Computed values

Crystal, Symmetry, Functional, Remark, Energy of mixing from Hf2Pb and Hf2Al in the I4/mcm structure [meV/atom]
AlHf4Pb, "I422, tetragonal", MS-B86bl, doubtful, -30.77